Computed values

PET-OMat-S (machine-learned potential) run on MnP-type NiSi(001) slab (Pnma), 8.5 Å film finished: surface formation energy = 1.8 J/m^2
MACE-MPA-0 (machine-learned potential) run on MoNiSi (F-43m), (110) surface, 4.0 Å film finished: surface formation energy = 1.7 J/m^2